| compound | space group | case | functional | remark | result |
|---|---|---|---|---|---|
| a single Co adatom on Ge(100)-(2×1), with one H on each dimer atom | - | including any reaction with the surface | rev-vdW-DF2 | the same calculation in r2SCAN+rVV10 missed its lab check; an atom lies within the surface; it reacts with the surface, and a lower structure may well be missing | single-atom adsorption strength relative to the gas-phase atom (higher = more strongly bound) 2.91 eV |
| [Ru(C2H4NO2)2(H2O)2] dissolved in water | - | octahedral, singlet, ligand bound by 2 amine N and 2 carboxyl O; ligand, in any protonation state: glycinate | ωB97M-V/SMD//B3LYP-D4 with no outer waters | - | IAO net charge q(Ru) 0.79 e; mean intrinsic atomic orbital charge per glycinate ligand -0.54 e; mean IAO charge of the aqua ligands 0.14 e; q_IAO(most positive H) 0.431 e |
| the reaction Si2H6* → SiH3SiH2* + H* on Si-terminated TaSi2(10-12) precovered with 9.2 Cl per nm² | - | 1.53 nm² cell | rev-vdW-DF2 | this method missed its lab check on clean surfaces' barriers; the layer has a lower arrangement that the search missed; the surface itself rearranges; counts from the reactant's rearranged layer; the top may be too high, as its layer is in a higher form than the reactant's; may include a further rebuilding of the surface; the layer is metastable; no saddle was found on the path; it binds differently on the clean surface; the clean surface's value is doubtful | gas-referenced peak energy of the proposed pathway relative to that on the bare surface 2.50 eV |
| Si0.5Ge0.5(100) passivated with OH on the Si end and H on the Ge end of every dimer, switching sides from one dimer to the next in the row | - | Si atom (in SiH3; bonded to 3 H, and to O of the surface) of the adsorbed product of the step O-H* + SiH3(NiPr2) → O-SiH3* + HNiPr2, surface coverage 0.82 nm⁻² | PBEsol ΔSCF on r2SCAN+rVV10 geometries | not checked against measurements; one random arrangement of the alloy; the product may have lower forms | ΔBE(Si 2p3/2) vs. Si bonded to 3 H and N in SiH3(NiPr2)(g) -0.54 eV |
| bixbyite Sc2O3 | - | nitrogen dopant on an oxygen site, charge +4, C1 symmetry, local vibrational mode: the highest of 2 | PBEsol at r2SCAN's lattice | its lab check passed, but had no case like this | harmonic vibrational wavenumber 1083 1/cm |
| β-Si3N4(0001) with NH2 and NH coverages of 6.0 and 6.0 nm⁻² | - | band of the symmetric N-H stretch of weakly hydrogen-bonded NH2 bonded to Si (one mode per cell) at the reacting site before the step N-H* + SiCl4 → N-SiCl3* + HCl, computational cell 1.5 nm² in area | PBEsol | not checked against measurements | surface-normal component of the infrared intensity per cell 2.7 km/mol |
| amorphous In-Ga-Zn oxide (In:Ga:Zn = 1:2:1) | - | Zn atom (neighbours O at 1.92, 1.95 and 2.02 Å; H at 1.80 and 1.89 Å; nearest metal Ga at 3.11 Å; 1.79 Å from the defect) at an O vacancy holding two H (charge 0; as two H on metals; the missing O was bonded to 1 In, 1 Ga and 1 Zn; nearest metals Zn at 1.8 Å, Ga at 2.1 Å, In at 2.6 Å, Ga at 3.1 Å and Ga at 3.2 Å) | HSE06 on r2SCAN geometries | such values missed their lab check; a learned potential made the glass | ⁶⁷Zn quadrupolar coupling constant C_Q 11.0 MHz; EFG asymmetry parameter η 0.51 |
| gaseous HCOF | - | name: formyl fluoride | binary-encounter-Bethe (BEB) theory on G0W0 levels//ωB97X-D3(BJ) | not checked against measurements | k_ion (Maxwellian electrons, kBT = 2 eV) 2e-17 m³/s; k_ion (Maxwellian electrons, kBT = 3 eV) 2.7e-16 m³/s; k_ion (Maxwellian electrons, kBT = 5 eV) 2.7e-15 m³/s; k_ion (Maxwellian electrons, kBT = 10 eV) 2e-14 m³/s |
| amorphous oxide of In and Ga in the atomic ratio 1:5 | - | H atom (neighbours Ga at 1.52 Å (which has 3 O); nearest O at 2.63 and 2.72 Å) at an O vacancy holding one H (charge -1; as H on metal; the missing O was bonded to 1 In and 2 Ga; nearest metals Ga at 1.8 Å, In at 2.1 Å, Ga at 2.1 Å, Ga at 3.4 Å and Ga at 3.6 Å) | HSE06 on r2SCAN geometries | such values missed their lab check, which had only other elements; a learned potential made the glass; metals trap two of the electrons, and in HSE06 such forms are almost never as stable as charge +1 | ²H quadrupole coupling C_Q (eQV_zz/h) 0.089 MHz; EFG asymmetry parameter η 0.05 |
| H-covered Si(111) | - | band of the Ge-H stretch of GeH bonded to three Si (2 modes per cell) at the reacting site before the step H* + H* → H2(g) (at two neighbouring top atoms (Ge-H and Ge-H)), 1.2 nm² cell | PBEsol | not checked against measurements; rough, from few k-points | per-cell infrared absorption intensity summed over x and y in the surface plane 0.0 km/mol |
| bare tetragonal SrTiO3(001), SrO-ended | - | ordered monolayer of the sulfonic acid C6H6O3S (R-SO3H → RSO3* + H*, R = phenyl, H* on a surface anion), molecular coverage 4.95 nm⁻², 3 per periodic cell | BEEF-vdW on rev-vdW-DF2 geometries | this kind of calculation missed its lab check; such changes were mostly too negative; includes a rearrangement of the surface | surface-dipole contribution to the work function change on coating (vacuum-level step, no band bending) 1.41 eV |
| monoclinic ZrO2 | P21/c | Ag on Zr's site, net spin 1 μB at charge -2 and 0 μB at charge -3 | HISS | such values missed their lab check | luminescence band width at 0 K for capture of an electron by the defect with charge -2 0.50 eV |
| additional O atom in a-Mo36Si18N46 | - | one cell, TS of the lowest-barrier percolation pathway, neighbors Si–1.77 Å, Mo–2.04/2.14/2.37/2.51/2.61 Å, ZPE neglected | r2SCAN | not checked against measurements; for H in metallic glasses such barriers are mostly above the measured ones; a learned potential made the glass | permeability activation energy EΦ per atom referenced to ³O2(g) -0.25 eV |
| (101) face of alpha-cristobalite SiO2 carrying 4.9 hydroxyls per square nanometre as single silanols | - | Si atom (in a molecule with no bond to the surface; bonded to H, 2 O and C) of intact adsorbed SiHMe(OEt)2, surface coverage 0.61 nm⁻² | r2SCAN on r2SCAN+rVV10 geometries | - | ground-state partial charge on Si from Bader analysis 2.96 e; q_Bader(Si) with the core hole (hole charge included) 2.55 e; Bader electron gain ΔN of the adsorbate in response to core ionization (overestimates the transferred charge) 0.06 |
| formation of SiH(CH2)(CH3)2 and NH3 from SiH(CH3)3 and NH2 via gas-phase abstraction | - | - | PBE0-D3(BJ)//ωB97X-D3(BJ) | - | heat of reaction ΔH at 298 K -23.7 kJ/mol |
| wurtzite GaN | P63mc | Cd on Ga's site, charge 0, spin 1/2, about Cs symmetry, nucleus: N with 3 Ga at 1.90 to 1.92 Å and 1 Cd at 2.14 Å, 3.56 Å from the atom with the most spin, mean of 2 alike | r2SCAN on HSE06 geometries | in a test radical the isotropic part was over 25% off the all-electron value | isotropic hyperfine parameter A_iso of ¹⁴N 3.09 MHz; axial part b of the ¹⁴N hyperfine interaction (A∥ = a_iso + 2b) 2.97 MHz |